First-principles data

With HSE, we obtain for V$_{4}$NbZr [Cm, no. 8] an E$_{f}$ of 0.01 eV atom⁻¹.

Calculations on In$_{3}$Al$_{3}$Se$_{2}$S$_{4}$ [P1, no. 1] with GGA-PBEsol yield an E$_{f}$ of -0.74 eV atom⁻¹.

Calculations on Ni$_{2}$TaSi$_{2}$ [I4/mmm, no. 139] with SCAN (remark: doubtful: it includes the strain energy of another functional's geometry) yield an E$_{f}$ of -0.50 eV atom⁻¹.

Calculations on ZnEuSbF [P4/nmm, no. 129] with SevenNet-0 (machine-learned potential) yield an E$_{f}$ of -1.72 eV atom⁻¹.

Calculations on NbTaK$_{2}$O$_{6}$ [P4/mmm, no. 123] with RPA@r2SCAN yield an E$_{f}$ of -2.78 eV atom⁻¹.

Calculations on Fe$_{4}$Sc$_{2}$SiGeC$_{2}$ [Amm2, no. 38] with r²SCAN yield an E$_{f}$ of -0.31 eV atom⁻¹.

With WC, we obtain for Ni$_{5}$RuSi$_{6}$ [Pmm2, no. 25] an E$_{f}$ of -0.54 eV atom⁻¹.

Calculations on NbSe$_{2}$ (niobium(IV) selenide) [P6$_{3}$mc, no. 186] with HSE06+D3(BJ) (remark: doubtful: it includes the strain energy of another functional's geometry) yield an E$_{f}$ of -0.95 eV atom⁻¹.

Calculations on Ti2Mn2VFeAl2 [P-4m2] with r²SCAN (remark: doubtful) yield an E$_{f}$ of -0.26 eV atom⁻¹.

With HSE, we obtain for TiCu3 [Pm-3m] (remark: doubtful) an E$_{f}$ of 0.16 eV atom⁻¹.

With GGA-PBEsol, we obtain for In$_{2}$Ni$_{5}$ [Cccm, no. 66] an E$_{f}$ of -0.11 eV atom⁻¹.

Calculations on Ga$_{3}$Ni$_{4}$Ca [R$\bar{3}$m, no. 166] with vdW-DF-cx (remark: doubtful: it includes the strain energy of another functional's geometry) yield an E$_{f}$ of -0.32 eV atom⁻¹.